Calculated properties

With r²SCAN molecular dynamics, we obtain for the recoil ejection of AlF from the surface of initially bare α-Al2O3(0001), then modified (O replaced by 2 F: 7.3 per nm²) (kick along the outward normal to the group AlF as a whole with ligands that it shared with its neighbours, which has 2 Al-O, 3 Al-F and 1 F-Al bonds to the surface and whose Al lies 1.30 Å below the highest atom, 1.37 nm² cell at 0 K, one trajectory after a recoil of 8.921 eV, the departing fragment being the kicked atoms with any ligands that hung on them, less any that have broken away) (remark: may be off, as the trajectory didn't conserve energy well) a maximum force holding the departing fragment back of 5.38 eV/Å and a Δz at F$_{max}$ for the departing fragment of 0.43 Å.
Calculations on the Ti-Al pair (Ti$_\text{Hf}$–Al$_\text{Si}$) in hafnium silicate (HfSiO$_4$) (I4$_1$/amd) (energetically preferred configuration in each charge state) with HSEsol (remark: not checked against measurements) yield an Ω$_{rel}$ at q = 0 of -1.7 Å3.
Calculations on the H-S pair (interstitial H and S on Mo's site) in molybdenum (Mo) (Im$\bar{3}$m) (periodic simulation cell of 108 sites) with PBEsol on rescaled r²SCAN geometries (remark: not checked against measurements; only an order of magnitude, with no vibrational entropy) yield a log10 of the equilibrium association constant K = [XY]/([X][Y]) in dilute solution at 100 °C (pair and free-solute concentrations per host atom) of 5.1 and a log10 of the equilibrium association constant K = [XY]/([X][Y]) in dilute solution at 400 °C (pair and free-solute concentrations per host atom) of 2.8.
With r²SCAN, we obtain for an O vacancy with 2 N in place of 2 O beside it near the interface of amorphous Al2O3 on β-Ga2O3(-201) (d$_{int}$ = 1.1 Å (in a-Al$_2$O$_3$, from interface #1)) (remark: one site in one model; one charge is only metastable; involves a charge at which two N have bonded as N2 or its anion; the defect moves or rebonds away from this site; includes a wider rearrangement of the stack; the same calculation in HSE06 missed its lab check) a (+3/+2) CTL referenced to the VBM of β-Ga$_2$O$_3$ of -0.54 eV.